Relaxed structures from a DFT study of Ag on Ge's site at the perfect screw dislocation in Ge (Fd-3m)

They can include metastable forms and reference structures, such as a clean host or a free molecule. Learned potentials proposed many of the starting structures, and made any amorphous part.

The defect in the dipole's cell (AgGe575, charge +1), relaxed in r2SCAN:
576
Lattice="21.2816 -19.7002 2.0054 20.7081 19.7002 -2.014 0 0 16.0607" pbc="T T T"
Ge 30.178 10.262 -1.018
Ge 27.843 9.495 -0.793
Ge 13.867 6.907 -0.652
Ge 13.87 9.366 -0.718
Ge 25.528 6.231 -0.594
Ge 16.188 10.209 -0.584
Ge 23.179 10.283 -0.577
Ge 16.183 12.67 -0.551
Ge 25.488 13.59 -0.617
Ge 18.558 6.141 -0.487
Ge 20.872 6.984 -0.482
Ge 20.86 9.444 -0.529
Ge 23.169 12.746 -0.523
Ge 18.499 13.508 -0.478
Ge 18.593 3.683 -0.335
Ge 18.473 15.967 -0.343
Ge 20.78 16.82 -0.321
Ge 20.713 19.277 -0.063
Ge 16.454 0.384 -0.017
Ge 23.367 0.447 -0.013
Ge 40.807 0.405 -0.003
Ge 14.195 -0.469 0.059
Ge 5.836 0.471 0.086
Ge 30.085 0.595 0.073
Ge 21.09 -2.866 0.293
Ge 25.763 -3.647 0.444
Ge 14.119 -2.933 0.383
Ge 5.712 2.921 0.377
Ge 36.075 3.631 0.376
Ge 33.761 2.764 0.485
Ge 28.07 -2.773 0.606
Ge 8.044 3.673 0.637
Ge 11.829 -6.289 0.745
Ge 11.839 -3.87 0.67
Ge 8.043 6.153 0.743
Ge 30.444 -6.935 0.911
Ge 31.371 6.997 0.854
Ge 31.37 9.453 0.938
Ge 30.45 -9.415 0.979
Ge 10.356 9.427 1.023
Ge 9.475 -6.978 1.076
Ge 10.357 6.957 1.101
Ge 32.767 -6.155 1.237
Ge 29.023 3.908 1.244
Ge 29.022 6.317 1.181
Ge 12.692 10.201 1.242
Ge 32.756 -3.675 1.335
Ge 26.68 10.29 1.271
Ge 26.676 12.759 1.338
Ge 7.064 -2.774 1.436
Ge 12.756 2.802 1.413
Ge 15.053 6.109 1.403
Ge 24.365 7.005 1.446
Ge 17.362 9.405 1.44
Ge 24.355 9.468 1.414
Ge 15.007 13.488 1.444
Ge 26.725 3.037 1.517
Ge 22.047 6.17 1.532
Ge 17.372 6.945 1.494
Ge 19.68 10.244 1.479
Ge 19.667 12.703 1.523
Ge 21.982 13.544 1.51
Ge 4.75 -3.64 1.556
Ge 35.091 -2.929 1.584
Ge 15.074 3.648 1.558
Ge 10.757 -0.565 1.681
Ge 19.771 2.86 1.707
Ge 22.076 3.711 1.679
Ge 21.949 16.003 1.656
Ge 34.962 -0.481 1.859
Ge 26.808 0.634 1.879
Ge 17.553 -0.45 2.048
Ge 2.288 0.438 1.984
Ge 12.973 0.374 1.974
Ge 19.856 0.408 2.001
Ge 37.287 0.378 1.974
Ge 24.544 -0.359 2.077
Ge 6.974 -0.339 2.116
Ge 20.037 -16.839 2.267
Ge 22.343 -15.984 2.295
Ge 22.279 -3.673 2.338
Ge 17.601 -2.905 2.292
Ge 37.249 2.826 2.338
Ge 22.318 -13.525 2.435
Ge 15.293 -3.748 2.391
Ge 24.607 -2.823 2.413
Ge 4.542 3.74 2.391
Ge 17.659 -12.757 2.471
Ge 24.633 -12.684 2.519
Ge 17.652 -10.294 2.528
Ge 19.971 -9.45 2.491
Ge 19.967 -6.986 2.452
Ge 15.305 -6.204 2.527
Ge 22.286 -6.139 2.472
Ge 15.339 -13.6 2.555
Ge 24.631 -10.222 2.558
Ge 26.95 -6.916 2.648
Ge 10.626 -2.892 2.618
Ge 30.062 0.573 2.639
Ge 32.555 3.639 2.614
Ge 12.994 -9.483 2.728
Ge 26.947 -9.379 2.705
Ge 12.993 -7.035 2.74
Ge 29.252 -3.56 2.802
Ge 9.201 3.01 2.77
Ge 32.547 6.11 2.779
Ge 29.264 -6.074 2.862
Ge 30.178 10.268 3.005
Ge 9.104 0.599 3.052
Ge 30.209 2.952 3.135
Ge 33.973 -7.044 3.239
Ge 8.3 -6.129 3.156
Ge 11.548 6.119 3.178
Ge 8.315 -3.654 3.281
Ge 11.552 3.647 3.323
Ge 27.854 7.016 3.261
Ge 13.862 9.402 3.301
Ge 27.849 9.479 3.257
Ge 31.599 -2.883 3.368
Ge 13.872 6.936 3.368
Ge 16.188 10.218 3.432
Ge 23.174 10.274 3.436
Ge 25.484 13.576 3.386
Ge 18.549 6.133 3.525
Ge 25.536 6.192 3.453
Ge 20.866 6.976 3.529
Ge 20.855 9.436 3.483
Ge 16.177 12.678 3.462
Ge 23.166 12.736 3.488
Ge 18.493 13.518 3.538
Ge 36.273 -3.753 3.583
Ge 3.544 -2.838 3.625
Ge 16.268 2.82 3.624
Ge 25.559 3.724 3.577
Ge 38.582 -2.91 3.685
Ge 23.247 2.892 3.707
Ge 18.58 3.673 3.673
Ge 18.466 15.978 3.674
Ge 20.773 16.825 3.699
Ge 38.523 -0.452 3.922
Ag 28.034 -0.38 3.862
Ge 3.378 -0.393 3.981
Ge 21.029 -0.422 4.03
Ge 16.317 0.374 4
Ge 23.317 0.439 4.016
Ge 33.9 0.378 3.98
Ge 40.827 0.401 3.981
Ge 20.691 19.28 3.978
Ge 13.996 -0.485 4.107
Ge 5.636 0.458 4.067
Ge 31.645 -0.545 4.247
Ge 23.518 -16.808 4.274
Ge 18.857 -16.027 4.308
Ge 18.769 -3.729 4.316
Ge 21.077 -2.877 4.303
Ge 14.114 -2.934 4.396
Ge 5.711 2.922 4.394
Ge 36.058 3.646 4.408
Ge 18.829 -13.566 4.457
Ge 25.805 -13.502 4.528
Ge 21.146 -12.722 4.453
Ge 21.137 -10.261 4.501
Ge 16.476 -7.026 4.522
Ge 23.449 -6.959 4.508
Ge 18.791 -6.187 4.451
Ge 25.792 -3.658 4.49
Ge 33.735 2.803 4.546
Ge 14.167 -12.785 4.611
Ge 16.48 -9.486 4.552
Ge 23.456 -9.422 4.551
Ge 25.77 -6.128 4.623
Ge 11.781 -3.684 4.648
Ge 28.126 -12.687 4.708
Ge 14.164 -10.329 4.685
Ge 28.126 -10.227 4.727
Ge 11.783 -6.164 4.748
Ge 7.99 3.858 4.692
Ge 28.085 -2.769 4.794
Ge 8 6.279 4.775
Ge 30.456 -6.974 4.914
Ge 31.352 6.932 4.858
Ge 31.352 9.405 4.946
Ge 30.453 -9.442 4.98
Ge 10.361 9.432 5.04
Ge 9.467 -6.965 5.104
Ge 10.354 6.969 5.11
Ge 32.811 -6.288 5.234
Ge 29.04 6.103 5.203
Ge 32.823 -3.866 5.303
Ge 29.049 3.601 5.282
Ge 12.691 10.212 5.286
Ge 26.662 10.311 5.284
Ge 7.075 -2.817 5.417
Ge 15.05 6.094 5.414
Ge 24.348 9.468 5.428
Ge 26.658 12.769 5.357
Ge 12.765 2.764 5.458
Ge 26.74 2.775 5.543
Ge 22.037 6.17 5.546
Ge 17.37 6.939 5.508
Ge 24.353 7.004 5.459
Ge 17.361 9.402 5.453
Ge 19.681 10.243 5.491
Ge 19.671 12.704 5.533
Ge 15.01 13.488 5.467
Ge 21.989 13.548 5.521
Ge 4.756 -3.662 5.558
Ge 35.101 -2.937 5.593
Ge 15.081 3.626 5.576
Ge 9.072 0.552 5.696
Ge 19.757 2.858 5.717
Ge 22.063 3.71 5.688
Ge 21.959 16.01 5.666
Ge 35.142 -0.473 5.896
Ge 26.765 0.268 5.936
Ge 17.546 -0.456 6.01
Ge 6.856 -0.388 5.98
Ge 19.832 0.403 5.981
Ge 37.412 0.377 5.982
Ge 24.443 -0.429 6.069
Ge 12.856 0.329 6.136
Ge 2.284 0.435 6.051
Ge 20.04 -16.845 6.275
Ge 22.347 -15.997 6.305
Ge 17.589 -2.911 6.297
Ge 37.267 2.82 6.343
Ge 22.321 -13.537 6.448
Ge 15.283 -3.758 6.409
Ge 22.226 -3.714 6.351
Ge 24.529 -2.877 6.411
Ge 4.537 3.737 6.404
Ge 17.653 -12.758 6.49
Ge 24.636 -12.699 6.534
Ge 17.644 -10.299 6.546
Ge 19.96 -9.462 6.509
Ge 19.947 -7.005 6.472
Ge 15.298 -6.218 6.534
Ge 22.26 -6.168 6.489
Ge 15.334 -13.595 6.585
Ge 24.625 -10.24 6.574
Ge 9.201 2.876 6.639
Ge 12.975 -9.502 6.712
Ge 26.951 -9.435 6.718
Ge 12.976 -7.039 6.704
Ge 26.944 -6.972 6.666
Ge 32.501 3.633 6.684
Ge 29.287 -3.745 6.781
Ge 10.627 -3.018 6.78
Ge 32.521 6.108 6.81
Ge 29.276 -6.198 6.885
Ge 31.685 -0.623 6.934
Ge 30.172 10.243 7.01
Ge 10.727 -0.609 7.069
Ge 8.278 -6.126 7.182
Ge 31.623 -3.035 7.238
Ge 11.529 6.112 7.188
Ge 27.842 7.001 7.213
Ge 27.84 9.461 7.233
Ge 33.972 -7.031 7.301
Ge 8.276 -3.655 7.33
Ge 30.19 2.857 7.338
Ge 11.513 3.637 7.307
Ge 13.87 9.364 7.31
Ge 25.538 6.148 7.429
Ge 13.867 6.905 7.377
Ge 16.187 10.209 7.446
Ge 25.487 13.591 7.412
Ge 18.555 6.14 7.542
Ge 20.869 6.983 7.546
Ge 20.857 9.444 7.501
Ge 23.176 10.283 7.45
Ge 16.183 12.67 7.477
Ge 23.167 12.747 7.507
Ge 36.275 -3.754 7.595
Ge 3.565 -2.841 7.63
Ge 25.555 3.664 7.557
Ge 18.498 13.51 7.551
Ge 38.579 -2.908 7.71
Ge 16.283 2.828 7.65
Ge 23.232 2.874 7.708
Ge 18.588 3.682 7.692
Ge 18.474 15.969 7.685
Ge 20.78 16.823 7.709
Ge 33.825 0.32 7.858
Ge 38.518 -0.454 7.979
Ge 3.517 -0.392 8.002
Ge 20.956 -0.433 8.039
Ge 16.452 0.382 8.007
Ge 23.243 0.422 8.014
Ge 40.803 0.406 8.017
Ge 20.711 19.279 7.96
Ge 14.194 -0.47 8.086
Ge 27.827 -0.435 8.07
Ge 5.837 0.47 8.116
Ge 23.511 -16.807 8.3
Ge 18.866 -16.023 8.317
Ge 18.747 -3.732 8.332
Ge 21.05 -2.885 8.317
Ge 30.037 0.539 8.305
Ge 14.116 -2.936 8.412
Ge 5.712 2.919 8.408
Ge 36.068 3.623 8.413
Ge 18.834 -13.566 8.469
Ge 21.148 -12.724 8.464
Ge 21.136 -10.266 8.514
Ge 16.459 -7.032 8.541
Ge 23.444 -6.97 8.519
Ge 18.773 -6.191 8.467
Ge 25.748 -3.677 8.476
Ge 33.754 2.756 8.529
Ge 25.805 -13.505 8.554
Ge 14.144 -12.777 8.633
Ge 16.468 -9.491 8.569
Ge 23.453 -9.428 8.565
Ge 25.763 -6.137 8.626
Ge 14.142 -10.309 8.701
Ge 11.836 -3.876 8.7
Ge 28.076 -2.852 8.665
Ge 8.045 3.668 8.669
Ge 28.12 -12.674 8.776
Ge 28.124 -10.222 8.777
Ge 11.825 -6.297 8.775
Ge 8.044 6.147 8.777
Ge 30.469 -7.002 8.949
Ge 31.35 6.969 8.887
Ge 30.464 -9.462 9.011
Ge 31.358 9.431 8.969
Ge 9.471 -6.992 9.105
Ge 10.36 6.945 9.138
Ge 10.361 9.411 9.066
Ge 28.999 6.27 9.217
Ge 32.779 -6.178 9.266
Ge 28.986 3.848 9.284
Ge 12.696 10.19 9.275
Ge 26.68 10.284 9.291
Ge 32.784 -3.698 9.359
Ge 12.755 2.803 9.445
Ge 15.052 6.109 9.434
Ge 24.357 9.456 9.428
Ge 26.675 12.755 9.362
Ge 7.064 -2.774 9.466
Ge 17.372 6.944 9.524
Ge 24.367 6.986 9.453
Ge 17.36 9.405 9.471
Ge 19.678 10.245 9.509
Ge 15.012 13.484 9.476
Ge 21.979 13.548 9.538
Ge 4.748 -3.64 9.586
Ge 35.11 -2.937 9.612
Ge 26.712 2.9 9.593
Ge 15.074 3.647 9.59
Ge 22.046 6.163 9.557
Ge 19.665 12.704 9.554
Ge 10.76 -0.566 9.712
Ge 19.763 2.855 9.734
Ge 22.07 3.703 9.704
Ge 21.946 16.005 9.686
Ge 34.991 -0.486 9.879
Ge 2.287 0.44 10.011
Ge 12.978 0.373 10.006
Ge 19.825 0.403 10.038
Ge 26.624 0.442 9.971
Ge 37.307 0.377 9.995
Ge 17.531 -0.454 10.083
Ge 24.37 -0.41 10.06
Ge 6.974 -0.339 10.148
Ge 20.035 -16.84 10.294
Ge 22.341 -15.985 10.323
Ge 17.591 -2.911 10.325
Ge 15.284 -3.754 10.424
Ge 22.232 -3.705 10.357
Ge 24.538 -2.856 10.413
Ge 37.257 2.825 10.368
Ge 4.541 3.74 10.421
Ge 22.316 -13.527 10.465
Ge 17.652 -12.766 10.502
Ge 24.631 -12.689 10.549
Ge 19.961 -9.463 10.522
Ge 19.949 -7.004 10.482
Ge 22.263 -6.162 10.499
Ge 15.332 -13.608 10.588
Ge 17.643 -10.304 10.559
Ge 24.629 -10.229 10.589
Ge 15.297 -6.212 10.559
Ge 10.628 -2.893 10.647
Ge 26.946 -9.387 10.736
Ge 26.953 -6.93 10.678
Ge 32.55 3.646 10.661
Ge 12.983 -9.496 10.76
Ge 12.985 -7.045 10.771
Ge 29.313 -3.672 10.78
Ge 9.201 3.008 10.802
Ge 32.547 6.115 10.815
Ge 29.292 -6.143 10.882
Ge 30.101 0.591 10.941
Ge 30.177 10.271 11.033
Ge 9.104 0.597 11.084
Ge 8.3 -6.132 11.183
Ge 30.202 3.005 11.204
Ge 11.548 6.118 11.217
Ge 33.982 -7.056 11.272
Ge 8.316 -3.656 11.309
Ge 27.845 7.03 11.282
Ge 13.863 9.4 11.336
Ge 27.846 9.488 11.281
Ge 31.632 -2.912 11.386
Ge 11.553 3.645 11.359
Ge 13.873 6.934 11.402
Ge 25.484 13.576 11.412
Ge 25.527 6.203 11.468
Ge 20.857 9.434 11.511
Ge 16.188 10.216 11.465
Ge 23.175 10.273 11.453
Ge 16.177 12.676 11.497
Ge 23.166 12.736 11.51
Ge 36.281 -3.757 11.617
Ge 25.539 3.745 11.588
Ge 18.551 6.131 11.555
Ge 20.868 6.973 11.558
Ge 18.492 13.518 11.571
Ge 38.588 -2.911 11.717
Ge 3.542 -2.837 11.655
Ge 16.269 2.82 11.657
Ge 23.239 2.891 11.735
Ge 18.583 3.671 11.707
Ge 18.465 15.978 11.71
Ge 20.772 16.826 11.732
Ge 38.538 -0.452 11.949
Ge 27.982 -0.349 11.898
Ge 3.374 -0.392 12.01
Ge 16.32 0.375 12.044
Ge 23.276 0.439 12.046
Ge 33.986 0.379 12.008
Ge 40.837 0.403 12.009
Ge 20.69 19.28 12.012
Ge 13.997 -0.484 12.145
Ge 21 -0.423 12.07
Ge 5.634 0.46 12.097
Ge 23.518 -16.807 12.303
Ge 18.862 -16.026 12.338
Ge 18.765 -3.731 12.349
Ge 21.07 -2.878 12.334
Ge 31.78 -0.579 12.274
Ge 14.116 -2.933 12.43
Ge 5.71 2.923 12.425
Ge 36.074 3.651 12.439
Ge 18.832 -13.565 12.487
Ge 21.148 -12.72 12.484
Ge 21.139 -10.259 12.531
Ge 23.452 -6.954 12.532
Ge 18.789 -6.189 12.483
Ge 25.746 -3.642 12.484
Ge 25.805 -13.503 12.559
Ge 14.167 -12.784 12.644
Ge 16.479 -9.486 12.583
Ge 23.458 -9.417 12.58
Ge 16.474 -7.026 12.554
Ge 25.772 -6.11 12.638
Ge 28.062 -2.776 12.616
Ge 33.758 2.807 12.57
Ge 28.125 -12.688 12.739
Ge 14.164 -10.328 12.717
Ge 11.781 -3.683 12.679
Ge 7.99 3.859 12.724
Ge 28.126 -10.23 12.759
Ge 11.783 -6.163 12.778
Ge 7.999 6.28 12.806
Ge 31.363 6.964 12.89
Ge 30.454 -9.448 13.018
Ge 30.464 -6.986 12.956
Ge 31.361 9.429 12.977
Ge 9.468 -6.963 13.133
Ge 10.35 6.976 13.148
Ge 10.357 9.442 13.081
Ge 29.044 6.176 13.237
Ge 32.821 -6.301 13.266
Ge 32.832 -3.881 13.34
Ge 29.042 3.705 13.314
Ge 12.69 10.214 13.322
Ge 26.662 10.321 13.31
Ge 7.075 -2.816 13.446
Ge 15.052 6.094 13.447
Ge 26.658 12.776 13.385
Ge 12.767 2.763 13.492
Ge 17.373 6.937 13.54
Ge 24.348 7.028 13.476
Ge 17.364 9.4 13.485
Ge 24.345 9.484 13.45
Ge 19.684 10.241 13.522
Ge 15.008 13.489 13.502
Ge 4.755 -3.662 13.585
Ge 35.109 -2.937 13.625
Ge 26.719 2.933 13.594
Ge 15.083 3.626 13.61
Ge 22.041 6.173 13.577
Ge 19.673 12.703 13.563
Ge 21.991 13.544 13.55
Ge 9.07 0.552 13.727
Ge 22.069 3.713 13.722
Ge 21.961 16.007 13.696
Ge 19.764 2.86 13.752
Ge 35.195 -0.472 13.928
Ge 26.823 0.487 13.891
Ge 6.854 -0.388 14.01
Ge 24.518 -0.383 14.049
Ge 19.851 0.407 14.037
Ge 37.451 0.38 14.02
Ge 17.559 -0.452 14.058
Ge 2.284 0.437 14.083
Ge 12.856 0.33 14.172
Ge 20.046 -16.843 14.305
Ge 22.351 -15.992 14.335
Ge 17.599 -2.906 14.334
Ge 15.29 -3.752 14.443
Ge 22.255 -3.684 14.376
Ge 24.566 -2.83 14.436
Ge 37.281 2.824 14.373
Ge 4.538 3.742 14.435
Ge 22.325 -13.532 14.479
Ge 17.661 -12.75 14.52
Ge 19.97 -9.449 14.539
Ge 19.963 -6.989 14.5
Ge 22.279 -6.145 14.516
Ge 15.344 -13.588 14.614
Ge 24.64 -12.69 14.563
Ge 17.653 -10.289 14.576
Ge 24.631 -10.23 14.602
Ge 15.305 -6.211 14.566
Ge 12.984 -9.488 14.743
Ge 26.955 -9.413 14.743
Ge 12.982 -7.028 14.735
Ge 26.949 -6.946 14.685
Ge 9.201 2.877 14.669
Ge 32.526 3.663 14.696
Ge 29.264 -3.645 14.754
Ge 10.628 -3.017 14.811
Ge 32.538 6.134 14.836
Ge 29.268 -6.12 14.884
Ge 31.751 -0.616 14.879
Ge 10.726 -0.608 15.101
Ge 8.279 -6.122 15.211
Ge 11.529 6.112 15.218
Ge 33.968 -7.029 15.341
Ge 31.619 -3.014 15.254
Ge 30.208 2.94 15.328
Ge 11.512 3.637 15.338
Ge 27.844 7.048 15.251
Ge 8.276 -3.653 15.359
Ge 36.269 -3.753 15.633
Ge 25.536 3.785 15.577
Ge 38.575 -2.908 15.746
Ge 3.566 -2.842 15.66
Ge 16.287 2.829 15.682
Ge 23.251 2.899 15.749
Ge 33.853 0.329 15.872
Ge 38.523 -0.455 16.025
Ge 3.517 -0.392 16.033
Ge 27.864 -0.353 16.005
Ge 21.04 -0.411 16.084
Ge 23.512 -16.805 16.331
Ge 18.875 -16.017 16.349
Ge 18.775 -3.715 16.365
Ge 18.842 -13.559 16.499
Ge 21.155 -12.715 16.494
Ge 21.145 -10.256 16.545
Ge 23.457 -6.952 16.549
Ge 18.792 -6.176 16.498
Ge 25.807 -13.499 16.584
Ge 16.48 -9.478 16.599
Ge 23.461 -9.414 16.594
Ge 16.474 -7.018 16.571
Ge 14.159 -12.759 16.66
Ge 14.154 -10.292 16.73
Ge 25.775 -6.113 16.651
Ge 28.12 -12.663 16.805
Ge 28.122 -10.207 16.803
